Computed values

Calculations on an As dangling bond (backed by one As, one Ga and one In) near the interface of Al2O3 on As-terminated In0.5Ga0.5As(001) (1.4 Å into the In0.5Ga0.5As from interface 2, the lower As-terminated (001) face of In0.5Ga0.5As against Al2O3, total charge 0, reaction: among the atoms of As-Cl + H2O, a step that breaks As-Cl, Al-O, Al-O and O-H and forms As-O, O-H, O-Al, Al-Cl and Al-O) with HSE (remark: one path at one site in one model; an end point may not be fully relaxed; the path dips below its start; not checked against measurements) yield an energy of the initial state relative to the neutral passivated site alone and H2O in the gas of -0.47 eV.